Calculated properties

crystal & system & theory & remark & result \\
\hline
Rh(MeCp)(chd) adsorbed on Rh(211) precovered with 7.9 O per nm² & 1.78 nm² cell, chd: 1,3-cyclohexadiene & rev-vdW-DF2 & the layer rearranges into a higher form than its reference, and a lower one may exist; an adsorbate's ring lies on the surface, and has nearly left its metal & net Bader charge on the adsorbate 0.32 e; work function change on adsorption -0.74 eV; highest harmonic wavenumber of the adsorbate 3089 cm-1 \\
Al(N(CH3)2)2 adsorbed on Al-terminated Ni2Al3(10-11) & - & rev-vdW-DF2 & - & net Bader charge on the adsorbate -0.86 e; work function change on adsorption (one adsorbate per 1.21 nm²) -0.80 eV; highest harmonic wavenumber of the adsorbate 2995 cm-1 \\
atomic H adsorbed on Si-terminated CoSi2(111) precovered with 2.7 Me-amd per nm² & 1.49 nm² cell, Me-amd: N,N'-dimethylacetamidinate & rev-vdW-DF2 & the layer rearranges into a lower form than its reference & net Bader charge on the adsorbate -0.38 e; work function change on adsorption -0.03 eV; highest harmonic wavenumber of the adsorbate 1632 cm-1 \\
Ir(EtCp)(chd) adsorbed on Ir(211) precovered with 7.7 NH per nm² & 1.82 nm² cell, chd: 1,3-cyclohexadiene & rev-vdW-DF2 & an adsorbate's ring lies on the surface, and has nearly left its metal & net Bader charge on the adsorbate -0.40 e; work function change on adsorption -0.04 eV; highest harmonic wavenumber of the adsorbate 3088 cm-1 \\
CHNH2 adsorbed on Al-terminated D023-ZrAl3(110) & - & rev-vdW-DF2 & - & net Bader charge on the adsorbate -1.37 e; work function change on adsorption (one adsorbate per 1.47 nm²) -0.41 eV; highest harmonic wavenumber of the adsorbate 3350 cm-1 \\
NiCl on Ni-terminated δ-Ni2Si(100) (b < a < c setting) with 9.6 O nm⁻² preadsorbed & slab area 1.05 × 10⁻¹⁴ cm² per cell & rev-vdW-DF2 & the surface itself rearranges; the layer rearranges into a lower form than its reference; the layer has a lower arrangement that the search missed; may include a further rebuilding of the surface & net Bader charge on the adsorbate 0.20 e; work function change on adsorption -0.13 eV; highest harmonic wavenumber of the adsorbate 330 cm-1 \\
CoCl2 on Al/Co-terminated CoAl(110) with 6.6 preadsorbed H atoms/nm² & slab area 0.91 × 10⁻¹⁴ cm² per cell & rev-vdW-DF2 & - & net Bader charge on the adsorbate -0.95 e; work function change on adsorption 0.25 eV; highest harmonic wavenumber of the adsorbate 337 cm-1 \\
HCOO adsorbed on Ru(0001) precovered with 2.9 PF3 per nm² & 1.02 nm² cell & rev-vdW-DF2 & - & net Bader charge on the adsorbate -0.56 e; work function change on adsorption -0.29 eV; highest harmonic wavenumber of the adsorbate 2973 cm-1 \\
SiH3N(CH3)2 adsorbed on Ru/Si-terminated CsCl-type RuSi(110) precovered with 12.3 O per nm² & slab area 0.97 × 10⁻¹⁴ cm² per cell & rev-vdW-DF2 & the surface itself rearranges; the layer rearranges into a lower form than its reference; an adsorbed state may be short-lived; it may split as it lands; the search may have missed a lower arrangement of the layer; may include a further rebuilding of the surface & net Bader charge on the adsorbate 0.09 e; work function change on adsorption -0.26 eV; highest harmonic wavenumber of the adsorbate 3008 cm-1 \\
H adsorbed on the Si-terminated (112) surface of tetragonal MoSi2 with 6.5 preadsorbed I atoms per nm² & slab area 1.24 × 10⁻¹⁴ cm² per cell & rev-vdW-DF2 & the surface itself rearranges; the layer rearranges into a lower form than its reference & net Bader charge on the adsorbate -0.63 e; work function change on adsorption -0.04 eV; highest harmonic wavenumber of the adsorbate 1570 cm-1 \\
NiCl2 adsorbed on Al/Ni-terminated NiAl(110) precovered with 12.8 Al per nm² & 0.94 nm² cell & rev-vdW-DF2 & it may split as it lands & net Bader charge on the adsorbate -2.93 e; work function change on adsorption 0.70 eV; highest harmonic wavenumber of the adsorbate 305 cm-1 \\
AlI3 on Al/Sc-terminated Al3Sc(111) with 7.7 preadsorbed Br atoms/nm² & slab area 1.16 × 10⁻¹⁴ cm² per cell & rev-vdW-DF2 & - & net Bader charge on the adsorbate 0.05 e; work function change on adsorption 0.77 eV; highest harmonic wavenumber of the adsorbate 378 cm-1 \\
adsorbed SiH3SiH2 on tetragonal WSi2(112) (Si termination, Si precoverage 9.6 nm⁻²) & slab area 1.24 × 10⁻¹⁴ cm² per cell & rev-vdW-DF2 & the surface itself rearranges & net Bader charge on the adsorbate 0.05 e; work function change on adsorption -0.15 eV; highest harmonic wavenumber of the adsorbate 2150 cm-1 \\
atomic H adsorbed on Si-terminated C54-TiSi2(111) precovered with 17.6 H per nm² & slab area 1.36 × 10⁻¹⁴ cm² per cell & rev-vdW-DF2 & the surface itself rearranges; the layer has a lower arrangement that the search missed; the search may have missed a lower arrangement of the layer; may include a further rebuilding of the surface & net Bader charge on the adsorbate -0.61 e; work function change on adsorption 0.01 eV; highest harmonic wavenumber of the adsorbate 1342 cm-1 \\
Al(CH3)3 adsorbate on Al-terminated RuAl(100) bearing 14.9 F atoms nm⁻² & slab area 1.07 × 10⁻¹⁴ cm² per cell & rev-vdW-DF2 & the surface itself rearranges & net Bader charge on the adsorbate 0.34 e; work function change on adsorption -0.04 eV; highest harmonic wavenumber of the adsorbate 3031 cm-1 \\
WCl5 on the clean rutile TiO2(110) surface & not dissociated, surface concentration 0.87E14 cm-2 & r2SCAN+rVV10 & the gap nearly closes, so it's sensitive to the cell and method; at best metastable, as a reacted form is lower in r2SCAN+rVV10 & net Bader charge on the adsorbate 0.18 e; vacuum level shift on adsorption 0.81 eV; magnitude of the adsorbate's Hirshfeld spin moment 0.34 μB \\
(CH3)2NH adsorbed on a bare NiO(100) slab & not dissociated, surface concentration 0.73E14 cm-2 & r2SCAN+rVV10 & no Hubbard U & net Bader charge on the adsorbate 0.10 e; vacuum level shift on adsorption -0.59 eV; magnitude of the adsorbate's Hirshfeld spin moment 0.05 μB \\
MoI4 adsorbed on Si-terminated Mo3Si(110) precovered with 17.7 Si per nm² & 1.35 nm² cell & rev-vdW-DF2 & the surface itself rearranges; the search may have missed a lower arrangement of the layer & net Bader charge on the adsorbate -0.79 e; work function change on adsorption 0.26 eV; highest harmonic wavenumber of the adsorbate 234 cm-1 \\
C2H4 adsorbed on Ge(100)-(2×1), with one Cl on each dimer atom & coverage 0.78 per nm², intact & r2SCAN+rVV10 & at best metastable, as a reacted form is lower in r2SCAN+rVV10 & net Bader charge on the adsorbate 0.00 e; vacuum level shift on adsorption -0.04 eV \\
NH2 on Si-H-terminated α-cristobalite SiO2(101) (4.9 Si-H per nm²) & not dissociated, surface concentration 0.61E14 cm-2 & r2SCAN+rVV10 & at best metastable, as a reacted form is lower in r2SCAN+rVV10 & net Bader charge on the adsorbate 0.00 e; vacuum level shift on adsorption 0.12 eV; magnitude of the adsorbate's Hirshfeld spin moment 0.97 μB \\
OH adsorbed on fluorinated wurtzite ZnO(0001), with 5.6 bridging F per nm² & not dissociated, surface concentration 0.92E14 cm-2 & r2SCAN+rVV10 & the program warned about an electronic state; a self-trapped state could be lower; the gap nearly closes, so it's sensitive to the cell and method; the slab has an unscreened polarization field & net Bader charge on the adsorbate -0.65 e; vacuum level shift on adsorption -0.02 eV; magnitude of the adsorbate's Hirshfeld spin moment 0.01 μB \\
acetic acid adsorbed on fluorinated bixbyite Y2O3(111), with 9.3 F per nm² & not dissociated, surface concentration 0.52E14 cm-2 & r2SCAN+rVV10 & one of several forms of this termination; at best metastable, as a reacted form is lower in r2SCAN+rVV10 & net Bader charge on the adsorbate 0.01 e; vacuum level shift on adsorption -0.41 eV \\
H2 adsorbed on the CH3-precovered Al-terminated Al3Ta(110) surface (8.6 CH3/nm²) & slab area 1.4 × 10⁻¹⁴ cm² per cell & rev-vdW-DF2 & the layer has a lower arrangement that the search missed & net Bader charge on the adsorbate 0.00 e; work function change on adsorption -0.01 eV; highest harmonic wavenumber of the adsorbate 4279 cm-1 \\
Ti(NMe2)4 adsorbed on bare β-Si3N4(0001) & not dissociated, surface concentration 0.67E14 cm-2 & r2SCAN+rVV10 & the surface is metastable, as it has a lower form; at best metastable, as a reacted form is lower in r2SCAN+rVV10 & net Bader charge on the adsorbate -0.25 e; vacuum level shift on adsorption -2.32 eV \\
CO adsorbed on bare Si(111), with adatoms and rest atoms (2×2) & not dissociated, surface concentration 0.65E14 cm-2 & r2SCAN+rVV10 & at best metastable, as a reacted form is lower in r2SCAN+rVV10 & net Bader charge on the adsorbate -0.42 e; vacuum level shift on adsorption -0.30 eV \\
HBr adsorbate on Al-terminated Al3Ti(110) bearing 8.6 Br atoms nm⁻² & slab area 1.4 × 10⁻¹⁴ cm² per cell & rev-vdW-DF2 & the surface itself rearranges; the layer rearranges into a lower form than its reference; the layer has a lower arrangement that the search missed; may include a further rebuilding of the surface & net Bader charge on the adsorbate -0.03 e; work function change on adsorption 0.20 eV; highest harmonic wavenumber of the adsorbate 2316 cm-1 \\
SiH2I adsorbed on Si-terminated TaSi2(10-12) precovered with 7.9 Br per nm² & 1.53 nm² cell & rev-vdW-DF2 & the surface itself rearranges; the layer rearranges into a higher form than its reference, and a lower one may exist; an adsorbed state may be short-lived; the layer has a lower arrangement that the search missed; may include a further rebuilding of the surface & net Bader charge on the adsorbate 0.06 e; work function change on adsorption -0.06 eV; highest harmonic wavenumber of the adsorbate 2197 cm-1 \\
NiCl2 adsorbed on Si-terminated NiSi2(111) precovered with 6.1 I per nm² & 1.15 nm² cell & rev-vdW-DF2 & a bond is so stretched that an adsorbate may be little more than its pieces & net Bader charge on the adsorbate -1.28 e; work function change on adsorption 0.00 eV; highest harmonic wavenumber of the adsorbate 303 cm-1 \\
trisilylamine adsorbed on hydroxylated hexagonal La2O3(0001), with 10.0 OH per nm² & not dissociated, surface concentration 0.83E14 cm-2 & r2SCAN+rVV10 & one of several forms of this termination; the surface is metastable, as it has a lower form; a bond of the surface opens & net Bader charge on the adsorbate 0.03 e; vacuum level shift on adsorption 1.17 eV \\
Al(CH3)Cl adsorbate on the RhAl(110) slab with mixed Al–Rh termination and a pre-existing adlayer of 5.9 Al(CH3) units per nm² & slab area 1.01 × 10⁻¹⁴ cm² per cell & rev-vdW-DF2 & - & net Bader charge on the adsorbate 0.44 e; work function change on adsorption 0.24 eV; highest harmonic wavenumber of the adsorbate 2998 cm-1 \\
B2H6 adsorbate on a clean Cu2O(111) substrate & not dissociated, surface concentration 0.81E14 cm-2 & r2SCAN+rVV10 & at best metastable, as a reacted form is lower in r2SCAN+rVV10 & net Bader charge on the adsorbate 0.05 e; vacuum level shift on adsorption -0.37 eV \\
acetic acid adsorbed on bare tetragonal SrTiO3(001), TiO2-ended & coverage 0.83 per nm², intact & r2SCAN+rVV10 & the real surface's reconstruction is left out; at best metastable, as a reacted form is lower in r2SCAN+rVV10 & net Bader charge on the adsorbate -0.07 e; vacuum level shift on adsorption 0.23 eV \\